DFT results

Q: What does harmonic transition-state theory on r²SCAN+rVV10//rev-vdW-DF2 give for the bond scission HCOOH(a) → CHOH(a) + O(a) on Mo(110) with an ethylbenzene adlayer of 1.7 molecules/nm² (1.75 nm² cell, PhEt: ethylbenzene) (remark: the same calculation in rev-vdW-DF2 missed its lab check on clean surfaces' barriers; the search may have missed a lower arrangement of the layer; any barrier to entering the layer is left out)?
A: The log10 of the reaction probability per collision from the gas (300 °C, if the layer doesn't block it) is 0.0.

Task: estimate the harmonic transition-state theory on rev-vdW-DF2 result for the splitting of surface-bound HF into fluorine and hydrogen adatoms on the (0001) face of ruthenium already carrying 3.9 CO per square nanometer (1.02 nm² cell) (remark: this method missed its lab check on clean surfaces' barriers; any barrier to entering the layer is left out).
Answer: log10 of the reaction probability per collision from the gas (300 °C, if the layer doesn't block it) -2.4

Q: What does harmonic transition-state theory on r²SCAN+rVV10//rev-vdW-DF2 give for the reaction N2H4* → 2 NH2* on Ir(111) precovered with 1.2 (MeCp) per nm² (1.61 nm² cell) (remark: the same calculation in rev-vdW-DF2 missed its lab check on clean surfaces' barriers; any barrier to entering the layer is left out)?
A: The log10 of the reaction probability per collision from the gas (300 °C, if the layer doesn't block it) is 0.0.